First-principles data

Ag3In4 [P6/mmm] by r2SCAN → hyperbolic bandwidth 0.00 eV, average interband contribution to Im(ε) in the 800–2500 nm range 65